First-principles data

HSE06+D3 predicts that a sheet of SiP (R-3m) (1 layer) has an ionization energy of 6.4 eV.

r2SCAN gives the (110) surface plane of K2PdF4 (potassium tetrafluoropalladate(II)) (C2/m) (film 15.0 angstroms in thickness) an ionization energy of 4.9 eV.

PBEsol gives a film, in (100) orientation, of YAl3O6 (slab thickness of about 10 Å, indexed in the ordered cell, Al atoms nearest the surface replaced with Lu) an ionization energy of 2.1 eV.

PBEsol gives the (010) surface plane of Cs2Cd2SPo2 (C2/m) (film 11.8 angstroms in thickness) an ionization energy of 4.5 eV.